Computed values

* orthorhombic YSc$_6$InN$_8$ (Cmmm), Va$_{N}$ (q = 0) defect (next to 1 In and 5 Sc), 32-atom supercell, elemental reference states: PBE formation energy 2.69 eV
* cubic ZrPtSi (F-43m), Cu$_{i}$ (q = 0) defect, 24-atom supercell, elemental reference states: PBEsol formation energy 1.35 eV
* GeSi5C6 (P3m1), neutral C-on-Ge antisite, 48-atom cell, from the pure elements: PBE (remark: doubtful: it includes the strain energy of another functional's geometry) formation energy 1.72 eV
* hexagonal ZrCl$_3$ (P6$_3$/mcm), Cl$_{i}$ (q = 0) defect, 24-atom supercell, Cl-rich conditions: PET-OMat-S (machine-learned potential) (remark: doubtful: it includes the strain energy of another functional's geometry) formation energy -0.57 eV